NiAl (Pm3̄m, #221), vacancy-assisted zinc migration, Ni-site substitutional–vacancy pair, vacancy also on the Ni site
functional: PBEsol on r2SCAN geometries
remark: not checked against measurements
binding energy of the solute–vacancy pair (positive values mean binding): 0.06 eV